First-principles data

MoSi2-type Ti$_2$Pd (space group #139), substitutional As impurity at the Pd site (AsPd), 1 in 9 | PET-OMat-S (machine-learned potential) | substitution energy -0.3 eV
monoclinic Nb$_2$Sn$_3$S$_6$Se$_4$ (space group #8) | rVV10 | ΔE$_f$ -0.6 eV atom⁻¹